crystal, theory, remark, result
the reaction SiBr3* → SiBr2* + Br* on Si-terminated HfSi(210) (axes b < c < a), rev-vdW-DF2, this method missed its lab check, "E_TS − E_IS, with the adsorbed reactant as initial state 0.06 eV"
dissociation of adsorbed N₂ into 2 N adatoms on the Al-terminated NiAl(100) surface, rev-vdW-DF2, this method missed its lab check, "E_TS − E_IS, with the adsorbed reactant as initial state 0.88 eV; E_TS − E(gas-phase reactant) -0.12 eV"